{"formula": "the reaction CCHCCHC* → CCHC* + CHC* on Ru(0001) precovered with 9.8 O per nm²", "case": "1.02 nm² cell", "xc": "r2SCAN+rVV10//rev-vdW-DF2", "remark": "not checked against measurements; the layer rearranges into a higher form than its reference, and a lower one may exist", "energy of reaction with all species adsorbed separately [eV]": 0.55}